DFT-r2SCAN run on (130)-oriented monoclinic Hg8Cd7SbO16 surface (C2/m) (remark: perhaps lowered by a distortion) finished: surface energy = 0.54 J/m2
r2SCAN+rVV10 run on (11-1)-oriented monoclinic Pb2GeTe2Se2 surface (P21/m) finished: surface energy = 0.31 J/m2
DFT-r2SCAN run on triclinic Ga7Ta8ReF48 (P1) (remark: the magnetic order is undecided) finished: total magnetic moment per atom = 0.09 μ_B/atom
r2SCAN+rVV10 run on (0001)-oriented Ti2ZnN MAX phase surface finished: surface energy = 2.18 J/m2
r2SCAN+rVV10 run on monoclinic Rb2Hf3Te6 (C2/m) finished: bulk modulus = 32 GPa
DFT-r2SCAN run on (11-20)-oriented hexagonal Li3LaPd2 surface (P6/mmm) finished: surface energy = 0.81 J/m2
DFT-r2SCAN run on Fe5Co (Cmmm) finished: maximum local magnetic moment = 2.89 μ_B, magnetization = 2.53 T, absolute value of the spin polarization at EF = 53 %, energy advantage of parallel spin alignment over the best alternative arrangement = 123 meV per magnetic atom
DFT-r2SCAN run on triclinic Ba12Ru3WO28 (P-1) (remark: the magnetic order is undecided) finished: total magnetic moment per atom = 0.05 μ_B/atom